DFT results

| crystal | space group | theory | formation energy per atom [eV atom⁻¹] |
|---|---|---|---|
| Ag3CuDyLi3 | P4mm | DFT-r2SCAN | -0.15 |